First-principles data

We ran PBEsol ΔSCF on r²SCAN+rVV10 geometries on a C atom (in C2F3O2; bonded to 2 O and C) of reacted CF3COOH (split into C2F3O2 (on Hf) and H (on O)) on bare (1̄11) surface of monoclinic HfO₂ (adsorbed at an areal density of 0.76/nm²) (remark: not checked against measurements; other products may be lower; less sure, as electrons probably drifted into a level that the hole pulls down) and found that its C 1s core-level shift (CLS) from the line of C with bonds to 2 O and to C in gas-phase CF₃COOH is -2.18 eV.